DFT results

- ordered Zr₀.₅Ti₀.₅NbN₂ [Pmmm, #47]: r2SCAN calculated bandgap 0.00 eV
- tetragonal CHN [I4mm, #107], at 6 GPa: TASK calculated bandgap 6.87 eV
- CoCu₃ [R3̄m, #166]: vdW-DF-C09 calculated bandgap 0.00 eV
- Sc₂RbCl₇ [Cmmm, #65]: r2SCAN calculated bandgap 2.86 eV